According to DFT (r2SCAN), an O atom (bonded to 3 In and 1 Ga; 2.96 Å from the defect) at interstitial H (charge -1; as H on metal; nearest metals Zn at 1.7 Å, In at 1.8 Å, Ga at 3.0 Å, Zn at 3.0 Å and Ga at 3.5 Å) in a-InGaZnO4 model prepared by cooling at 270 K/ps (remark: not checked against measurements; a learned potential made the glass; usually not the lowest form at this charge; without the cell's charged background, about 0.2 eV higher per unit of positive charge; with the core hole its sign may differ) has an initial-state O 1s core-level shift (CLS) from the mean O binding energy in the defect-free film of 0.06 eV and an O 1s BE shift (initial state only, same atom, defective minus pristine) of -0.30 eV.